DFT results

According to r2SCAN+rVV10, Na2CuBe3P3 (P-6m2) has a volume of 15.7 Å³/atom.
At the PBEsol, harmonic level, rhombohedral KLiSO4 (R3, rhombohedral) shows a lowest optical phonon at Γ (negative if imaginary) by PBEsol of -39 cm⁻¹, a highest phonon at Γ without the LO shift by PBEsol of 1098 cm⁻¹, a lowest phonon among the waves that double the cell (negative if imaginary) by PBEsol of -42 cm⁻¹, a most imaginary phonon (negative, or 0 if there is none) by PBEsol of -42 cm⁻¹ and a top of the phonon spectrum by PBEsol of 1182 cm⁻¹.